first activated complex in the rupture of the Ge–Si linkage of GeH(OH)₂-SiH₃ (cluster representing SiGe) by H2O with the participation of H₃PO₄ in the aqueous phase, 3 further explicit waters, etchant at 1 mol/L, direct path with no adduct; at this point: Ge-O forms, Ge-Si breaks and H transfer
functional: B3LYP-D4/C-PCM
Ge-Si distance (bond to the leaving group): 3.381 Å
magnitude of the imaginary frequency: 103 cm-1
Ge-O distance (forming bond): 1.814 Å
angle between the forming bond and the bond to the leaving group: 165 degrees

second transition state in the aqueous oxidation of the Ge-Si bond of GeH(SiH3)(OH)-SiH3 (a cluster model of SiGe) by H2O2 with HCl, 3 further explicit waters, etchant at 1 mol/L, its parts already together, multistep oxidation; at this point: Ge-Si breaks
functional: B3LYP-D4/C-PCM
Ge-Si distance (bond to the leaving group): 2.543 Å
magnitude of the imaginary frequency: 121 cm-1